Crystal; Space group; Method; Bulk modulus B [GPa]
Sc2MoO6; P321; r2SCAN meta-GGA; 168
AlZr3N2; P63/mmc, no. 194; r2SCAN meta-GGA; 177